First-principles data

crystal, system, method, remark, d_min(Mo–O) [Å], distance from Mo to its farthest bonded O neighbor [Å], d_min(Mo–Mo) [Å], longest Mo-Mo bond distance [Å], substrate–adsorbate bond distance d(Mo–O) [Å]
"Mo(110), with half a layer of O in threefold hollows (2×1)", "surface Mo atom (bonded to 2 O and 10 Mo, and to O of the adsorbate; 1.1 Å below the adsorbate-free surface's top heavy atom) beside reacted SiMe3(OMe) (split into C3H9Si (on O) and CH3O (on Mo)), coverage 0.89 per nm²", r2SCAN+rVV10, other products may be lower, 2.03, 2.25, 2.68, 3.18, 2.22